Calculated properties

Crystal, Space group, System, Method, Remark, Result
WN, "Pm-3m, cubic", "interstitial Br (Br_{i}) diffusion, host N pushed off its site and replaced by Br in the relaxed initial state", r2SCAN meta-GGA, "not checked against measurements; the lowest interstitial has a host atom off its site, which may take a high barrier to reach; in the undisturbed crystal it would dissolve less, bind to vacancies much more strongly and perhaps move faster; the small cell strains the interstitial, raising its energy; a lower path may have been missed", migration energy for three-dimensional diffusion excluding zero-point energy 5.17 eV; ZPE-corrected migration barrier for 3D diffusion 5.15 eV
Ta2N, "P-31m, trigonal", interstitial He (He_{i}) diffusion, r2SCAN+rVV10 on rescaled r2SCAN geometries, not checked against measurements; reaching this path from the most stable site may cost more, migration energy for three-dimensional diffusion excluding zero-point energy 0.64 eV; 3D diffusion barrier with r2SCAN zero-point correction 0.63 eV
MoN, "Pnma, orthorhombic", "interstitial P (P_{i}) diffusion, host N pushed off its site and replaced by P in the relaxed initial state", r2SCAN meta-GGA, "not checked against measurements; the small cell strains the interstitial, raising its energy; the small cell strains the saddle, raising its energy; a lower path may have been missed; reaching this path from the most stable site may cost more", migration energy for three-dimensional diffusion excluding zero-point energy 3.85 eV; ZPE-corrected migration barrier for 3D diffusion 3.83 eV
PtAl2, "Fm-3m, cubic", "interstitial Br (Br_{i}) diffusion, host Pt pushed off its site and replaced by Br in the relaxed initial state", r2SCAN meta-GGA, "not checked against measurements; the lowest interstitial has a host atom off its site, which may take a high barrier to reach; in the undisturbed crystal it would dissolve less, bind to vacancies much more strongly and perhaps move faster; reaching this path from the most stable site may cost more", migration energy for three-dimensional diffusion excluding zero-point energy 2.71 eV; ZPE-corrected migration barrier for 3D diffusion 2.71 eV
ZrN, "Fm-3m, cubic", "interstitial S (S_{i}) diffusion, host N pushed off its site and replaced by S in the relaxed initial state", PBEsol on rescaled r2SCAN geometries, "not checked against measurements; the lowest interstitial has a host atom off its site, which may take a high barrier to reach; in the undisturbed crystal it would dissolve less, bind to vacancies much more strongly and perhaps move faster; the small cell strains the interstitial, raising its energy; the small cell strains the saddle, raising its energy; a lower path may have been missed", migration energy for three-dimensional diffusion excluding zero-point energy 3.30 eV; 3D diffusion barrier with r2SCAN zero-point correction 3.29 eV